* zirconium disilicide (ZrSi2) (Cmcm), migration of the sulfur interstitial, at rest S takes a site of Si and pushes that atom out: r²SCAN (remark: not checked against measurements) migration energy Em within the (010) plane excluding ZPE 1.15 eV, ZPE-corrected diffusion barrier in the (010) plane 1.13 eV